First-principles data

Formula, Symmetry, Theory, Result
Rb4K2Be2O5, C2/m, DFT (r2SCAN), average atomic basin volume of rubidium from Bader analysis 25.4 Å^3; average atomic basin volume of potassium from Bader analysis 19.0 Å^3; average atomic basin volume of beryllium from Bader analysis 1.8 Å^3; average atomic basin volume of oxygen from Bader analysis 19.4 Å^3
LaYIrGe2, C2/m, DFT (r2SCAN), average atomic basin volume of lanthanum from Bader analysis 21.9 Å^3; average atomic basin volume of yttrium from Bader analysis 16.9 Å^3; average atomic basin volume of iridium from Bader analysis 26.9 Å^3; average atomic basin volume of germanium from Bader analysis 24.8 Å^3
Sc6MgAl5, Cmmm, DFT (r2SCAN), average atomic basin volume of scandium from Bader analysis 13.2 Å^3; average atomic basin volume of magnesium from Bader analysis 7.8 Å^3; average atomic basin volume of aluminum from Bader analysis 29.9 Å^3
WFeCo, Imma, DFT (r2SCAN), average atomic basin volume of tungsten from Bader analysis 15.7 Å^3; average atomic basin volume of iron from Bader analysis 10.6 Å^3; average atomic basin volume of cobalt from Bader analysis 11.1 Å^3
Ag5AuTe6, P-1, r2SCAN+rVV10, average atomic basin volume of silver from Bader analysis 21.2 Å^3; average atomic basin volume of gold from Bader analysis 23.9 Å^3; average atomic basin volume of tellurium from Bader analysis 30.4 Å^3
NiZr2Se6, C2/m, r2SCAN+rVV10, average atomic basin volume of nickel from Bader analysis 13.8 Å^3; average atomic basin volume of zirconium from Bader analysis 13.3 Å^3; average atomic basin volume of selenium from Bader analysis 28.2 Å^3
Cs4K2BiP, P-6m2, r2SCAN+rVV10, average atomic basin volume of cesium from Bader analysis 44.4 Å^3; average atomic basin volume of potassium from Bader analysis 27.2 Å^3; average atomic basin volume of bismuth from Bader analysis 72.0 Å^3; average atomic basin volume of phosphorus from Bader analysis 59.4 Å^3
Fe2Ni8Rh, C2/m, DFT (r2SCAN), average atomic basin volume of iron from Bader analysis 10.1 Å^3; average atomic basin volume of nickel from Bader analysis 10.9 Å^3; average atomic basin volume of rhodium from Bader analysis 14.8 Å^3
MgRhPt6, P4/mmm, DFT (r2SCAN), average atomic basin volume of magnesium from Bader analysis 4.9 Å^3; average atomic basin volume of rhodium from Bader analysis 13.4 Å^3; average atomic basin volume of platinum from Bader analysis 17.1 Å^3
Y2Ni3, Immm, DFT (r2SCAN), average atomic basin volume of yttrium from Bader analysis 15.8 Å^3; average atomic basin volume of nickel from Bader analysis 18.3 Å^3
Sr2BiInSe5, Cmc2_1, r2SCAN+rVV10, average atomic basin volume of strontium from Bader analysis 19.8 Å^3; average atomic basin volume of bismuth from Bader analysis 23.4 Å^3; average atomic basin volume of indium from Bader analysis 19.6 Å^3; average atomic basin volume of selenium from Bader analysis 34.0 Å^3
RbMn3Sb5, P6/mmm, r2SCAN+rVV10, average atomic basin volume of rubidium from Bader analysis 29.0 Å^3; average atomic basin volume of manganese from Bader analysis 12.3 Å^3; average atomic basin volume of antimony from Bader analysis 33.7 Å^3